First-principles data

We ran DFT (PBE) on orthorhombic magnesium silicon nitride (1 0 0) (space group Pna21, No. 33) (8.0 Å thick layer) and found that its γ_surf is 1.8 J m-2.

When monoclinic FeNiB2 (0 1 0) (space group P21/m, No. 11) (10.6 Å thick layer) is calculated with DFT (PBEsol) (remark: doubtful), the γ_surf is 3.3 J m-2.

We ran DFT (PBEsol) on tetragonal lithium nitride hydride (1 1 0) (space group I41/a, No. 88) (6.8 Å thick layer) and found that its γ_surf is 0.9 J m-2.

We ran PBE+D3(BJ) on ilmenite zinc metastannate (0001) (4.8 Å thick layer) (remark: doubtful: it includes the strain energy of another functional's geometry) and found that its γ_surf is 0.7 J m-2.